First-principles data

phosphorus substituted on the Al sublattice at the symmetric (101)[010] tilt grain boundary in θ-CuAl2, with 1.08 solute atoms per square nanometre by PBEsol (remark: not checked against measurements; a lower structure of the clean boundary exists) → ΔE_seg, most stable site, referenced to the like site in bulk CuAl2 (negative for binding) -0.21 eV